Calculated properties

HSE06 predicts that ScSi2NbO8 (#119) (+3.6% biaxial strain in the (001) plane) has a calculated energy band gap of 4.1 eV. PBE gives SrMn2O4 (C2/c) a unit-cell parameter a of 8.497 angstrom, a b lattice parameter of 9.845 angstrom, a c-axis length of 6.010 angstrom, a density of 4.883 g/cm^3, a nearest-neighbor distance averaged over all atoms of 1.983 angstrom and a β (conventional cell) of 135.0 °. r2SCAN predicts that ordered Sn0.4Si0.6 (#8) (-1% biaxial strain in the (001) plane) has a strain-induced change in total energy of 2.255 meV atom⁻¹ and an average in-plane stress (tensile positive) of -1.402 GPa. r2SCAN gives dhcp Al (#194) (at 6 GPa) a ΔV/V of -5.621 %. PBEsol predicts that TiTaSi2 (#25) has a mean atomic volume of 15 Å^3/atom. PBE+U predicts that Mg15Eu6Cd8C (#225) has a maximum local spin moment of 6.740 μB. WC predicts that Hg2AsI (#156) has a density of states within about 0.2 eV of the Fermi energy of 0.309 states/eV per atom and a mean Fermi velocity ⟨vF⟩ of 6.602 10⁵ m/s. PBEsol gives Ba2LaCu3O7 (#47) (-1.5% biaxial strain in the (001) plane) (remark: doubtful) a density of states within about 0.4 eV of the Fermi energy of 0.380 states/eV per atom.